DFT results

Calculations on Ca3Cu2O4Cl2 (I4/mmm) with r²SCAN (remark: doubtful) yield an average DOS within approximately ±0.4 eV of the Fermi level of 0.141 states/eV per atom.

Calculations on neutral V_Si (site 2 of 3) in orthorhombic Si3C (#44) (supercell of 40 atoms) with r²SCAN yield an average DOS within approximately ±0.4 eV of the Fermi level of 0.127 states/eV per atom.

Calculations on neutral V_Ir in rhombohedral SrCaIr3O8 (#160) (supercell of 26 atoms) with BLYP yield an average DOS within approximately ±0.4 eV of the Fermi level of 0.602 states/eV per atom.

With PBEsol, we obtain for Mn_Ag in cubic Ag (#225) (1/27 substitution) (remark: doubtful) an average DOS within approximately ±0.4 eV of the Fermi level of 0.290 states/eV per atom.

With optB88-vdW, we obtain for TiNi3-type ThPd3 (P63/mmc) an average DOS within approximately ±0.4 eV of the Fermi level of 0.229 states/eV per atom.

With PBEsol, we obtain for orthorhombic ordered InP0.25As0.5Sb0.25 (#65) an average DOS within approximately ±0.4 eV of the Fermi level of 0.488 states/eV per atom.

With PBE, we obtain for rhombohedral MoSiC2 (#160) an average DOS within approximately ±0.4 eV of the Fermi level of 0.494 states/eV per atom.

Calculations on Sn8Ge4Pb3Si (P3m1) with r²SCAN yield an average DOS within approximately ±0.4 eV of the Fermi level of 0.176 states/eV per atom and a mixing enthalpy with respect to P3m1 Sn2GeSi and P3m1 Sn2GePb of -4.784 meV per atom.

Calculations on Nb4CoSi (P4/mcc) with PBE yield an average DOS within approximately ±0.4 eV of the Fermi level of 0.893 states/eV per atom.

With PBEsol, we obtain for hexagonal ordered Si0.5Ge0.25Sn0.25 (#187) (remark: doubtful) an average DOS within approximately ±0.4 eV of the Fermi level of 0.123 states/eV per atom.

Calculations on tetragonal Pt3Al (#127) with PBEsol yield an average DOS within approximately ±0.4 eV of the Fermi level of 0.528 states/eV per atom.

With LDA, we obtain for a neutral Nb vacancy in Ti2NbN3 (Immm) (30-atom cell) an average DOS within approximately ±0.4 eV of the Fermi level of 0.405 states/eV per atom.

With r²SCAN, we obtain for neutral V_Ir in orthorhombic IrPt7 (#65) (supercell of 32 atoms) an average DOS within approximately ±0.4 eV of the Fermi level of 1.367 states/eV per atom.

Calculations on Ni_Co in hexagonal RhCo (#187) (12.5% Ni-doped, under +2% (0001) epitaxial strain) with PBE yield an average DOS within approximately ±0.4 eV of the Fermi level of 1.237 states/eV per atom, a spin polarization near the Fermi level of -13.74 %, a net μ_spin per cell of 18.86 Bohr magnetons and a largest local spin magnetic moment μ_spin of 1.930 Bohr magnetons.

Calculations on neutral B_i in tetragonal Li2PbIn (#123) (supercell of 32 atoms) with PBE yield an average DOS within approximately ±0.4 eV of the Fermi level of 0.337 states/eV per atom.

With r²SCAN+rVV10, we obtain for HfNi2Si2 (I4/mmm) an average DOS within approximately ±0.4 eV of the Fermi level of 0.501 states/eV per atom.

Calculations on monoclinic ordered FeNiTlTe0.5S1.5 (#5) with LDA (remark: not the ground state) yield an average DOS within approximately ±0.4 eV of the Fermi level of 0.729 states/eV per atom, a spin polarization near the Fermi level of 13.11 % and a largest local spin magnetic moment μ_spin of 1.644 Bohr magnetons.

Calculations on hexagonal Hf5Ga3 (#193) with MS2 yield an average DOS within approximately ±0.4 eV of the Fermi level of 0.707 states/eV per atom.

With PBE, we obtain for monoclinic Ca2ZnGe3H2 (#6) an average DOS within approximately ±0.4 eV of the Fermi level of 0.063 states/eV per atom.

Calculations on Sb_Te in cubic InBTeF4 (#216) (1/4 substitution) with revPBE (remark: doubtful: the average over energy may be far from the value at the Fermi level itself, and can even change the other way) yield an average DOS within approximately ±0.4 eV of the Fermi level of 0.265 states/eV per atom.

With r²SCAN, we obtain for Sn_In (next to 1 S and 3 Te) in monoclinic In2Te2S (#8) (1/12 substitution) an average DOS within approximately ±0.4 eV of the Fermi level of 0.139 states/eV per atom.

Calculations on trigonal Ga6AsP2Sb3 (#157) with r²SCAN+rVV10 yield an average DOS within approximately ±0.4 eV of the Fermi level of 0.040 states/eV per atom.

Calculations on Al substituting for Sn (site 1 of 9) in Sn9Si (R3m) (11.1% Al) with PBE+D3(BJ) yield an average DOS within approximately ±0.4 eV of the Fermi level of 0.254 states/eV per atom.

Calculations on trigonal SrInAl2Sb (#156) with LAK yield an average DOS within approximately ±0.4 eV of the Fermi level of 0.247 states/eV per atom.